DFT (LDA) predicts that AgB2CuS2Se2 (space group C2, No. 5) (remark: doubtful: it includes the strain energy of another functional's geometry) has an energy of mixing from CuBSSe and AgBSSe in the I212121 structure of 25.79 meV/atom.